Simulation summary

Ag4Al in I4/m by LDA (remark: doubtful: it includes the strain energy of another functional's geometry) -> formation enthalpy -0.07 eV per atom
ordered NiZr₀.₈₇₅Ti₀.₁₂₅ in I4/mmm by GGA-PBEsol -> formation enthalpy -0.34 eV per atom
Sr₂Ir in Fm3̄m by r2SCAN+D3(BJ)-ATM -> formation enthalpy -0.12 eV per atom
Ba₂Cu₂O₃ in C2/m by r²SCAN -> formation enthalpy -1.84 eV per atom
Fr₃Y₂LuS₆ in C2/m by HSE -> formation enthalpy -1.98 eV per atom
Ru2Rh3Pt2 in C2/m by HSE -> formation enthalpy 0.01 eV per atom
Ta₄NbW₁₁ in P4̄m2 by r2SCAN+SOC -> formation enthalpy -0.08 eV per atom
W₂Al₅ in P4/mbm by PET-OMat-S (machine-learned potential) -> formation enthalpy -0.09 eV per atom
MgZr4Rh5 in P4/mmm by GGA-PBEsol -> formation enthalpy -0.74 eV per atom
Sr3ZnTa2O9 in P-3m1 by SCAN+rVV10 (remark: doubtful: it includes the strain energy of another functional's geometry) -> formation enthalpy -3.17 eV per atom
YNiAl₂ in Cmmm by r²SCAN -> formation enthalpy -0.62 eV per atom
ScTi4In5 in P4/mmm by HSE (remark: doubtful: it includes the strain energy of another functional's geometry) -> formation enthalpy -0.30 eV per atom